Simulation summary

SrNiGa3 (space group I4mm), (100) surface, 8.5 Å film by r2SCAN+rVV10 → WF 3.80 eV
Cu2Co3 (10-11) surface (space group R-3m), 8.5 Å thick layer by optB88-vdW → WF 4.58 eV
Zn3NiPt (110) surface (space group C2/c), 8.2 Å thick layer by r2SCAN meta-GGA → WF 4.49 eV
Pt2Fe (001) surface (space group I4/mmm), 11.3 Å thick layer by MS1 → WF 5.20 eV
LaPdHg (space group P-62m), (10-10) surface, 20.0 Å film by DFT (PBEsol) → WF 3.18 eV
alpha-WB (100) surface, 6.2 Å thick layer by HSE06 hybrid DFT → WF 4.54 eV
Ag3O4, slab cut parallel to the (010) plane, roughly 9 Å in thickness, outermost O sites occupied by S by DFT (PBEsol) → WF 5.75 eV
Al4CoRh2Ir (10-10) surface (space group R-3m), 4.8 Å thick layer by r2SCAN meta-GGA → WF 4.64 eV
AuPt3Sb8 (0001) surface (space group R-3), 11.3 Å thick layer by HISS → WF 4.49 eV
V5Ge (space group Cmmm), (100) surface, 10.3 Å film by SG4 → WF 4.78 eV
Al2Ti (010) surface (space group Pmmn), 9.4 Å thick layer by BLYP → WF 3.61 eV
AgPd2Sc4 (0001) surface (space group R-3m), 7.4 Å thick layer by r2SCAN+rVV10 → WF 2.84 eV